{"formula": "Ga7AlAs2Sb6", "sg": "Pm", "xc": "MS2", "calculated energy of the lowest unoccupied state relative to the highest occupied state [eV]": 0.069}
{"formula": "Ga7AlN6P2", "sg": "Cm", "case": "Si substituting for P (next to 1 Al and 3 Ga), 1 in 4", "xc": "HSE06", "calculated energy of the lowest unoccupied state relative to the highest occupied state [eV]": 0.000}
{"formula": "tetragonal Sc4CSn2", "sg": "I4/mmm", "xc": "PBEsol", "calculated energy of the lowest unoccupied state relative to the highest occupied state [eV]": 0.000}
{"formula": "tetragonal Ba3In2O4S2", "sg": "I4/mmm", "case": "neutral point defect V(S), supercell of 33 atoms", "xc": "r²SCAN+rVV10", "calculated energy of the lowest unoccupied state relative to the highest occupied state [eV]": 0.069}